DFT results

Q: What does LAK on r2SCAN geometries give for an O atom (bonded to 2 In and 1 Ga; 3.62 Å from the defect) at an O vacancy (charge +2; the missing O was bonded to 3 In; nearest metals In at 2.2 Å, In at 2.3 Å, In at 2.6 Å, Ga at 3.3 Å and Zn at 3.7 Å) in low-density amorphous InGaZnO4 (4.75 g/cm³) (remark: such values missed their lab check; a learned potential made the glass; includes a lasting rearrangement of the glass)?
A: The ¹⁷O quadrupole coupling constant (C_Q) is 4.86 MHz.